crystal; space group; case; method; result
LaScGa6; P4/mmm; -; r²SCAN-L; average DOS within approximately ±0.4 eV of the Fermi level 0.439 states/eV per atom
ZnNiPtHf; #119; neutral Hf-on-Pt antisite defect, periodic cell with 32 atoms; PBEsol; average DOS within approximately ±0.4 eV of the Fermi level 0.539 states/eV per atom
Rh4ZrLa2Sb3; #115; -; LDA; average DOS within approximately ±0.4 eV of the Fermi level 0.752 states/eV per atom
Hf3Sb; #1; -; N12; average DOS within approximately ±0.4 eV of the Fermi level 0.723 states/eV per atom
Si7C3; #119; neutral missing Si atom (site 2 of 4), periodic cell with 50 atoms; GFN1-xTB (tight binding); average DOS within approximately ±0.4 eV of the Fermi level 0.047 states/eV per atom
Ca4AlSn3; C2/c; -; HSE12; average DOS within approximately ±0.4 eV of the Fermi level 0.170 states/eV per atom
Y8Ge3TeSe4; #166; neutral B at an interstitial site, periodic cell with 32 atoms; LDA; average DOS within approximately ±0.4 eV of the Fermi level 0.306 states/eV per atom
Sn7ZrPt8; #25; middle dopant pair; HSE06; average DOS within approximately ±0.4 eV of the Fermi level 0.306 states/eV per atom
Al6Cu5Rh; #65; -; HISS; average DOS within approximately ±0.4 eV of the Fermi level 0.134 states/eV per atom
GdNi7O12; Im-3; Zn substituting for Ni (6-fold site), 1 in 14; HISS; "average DOS within approximately ±0.4 eV of the Fermi level 0.069 states/eV per atom; spin polarisation near the Fermi level 100 %; net magnetic moment of the simulation cell (spin only) 26 μB; largest on-site spin moment 6.955 μB"
Al2CuNi; #225; Zn-for-Al substitution, 1 in every 16 substituted; r2SCAN; average DOS within approximately ±0.4 eV of the Fermi level 0.240 states/eV per atom
ZnHf4N3; #194; -; N12; average DOS within approximately ±0.4 eV of the Fermi level 0.361 states/eV per atom